DFT results

Crystal & Space group & Method & Mean atomic volume [Å³/atom] \\
\hline
hexagonal Sc6CoSb2 & P-62m & PBEsol & 21 \\
monoclinic Hf2Zr2Mn6InGa & P2 & r²SCAN & 17 \\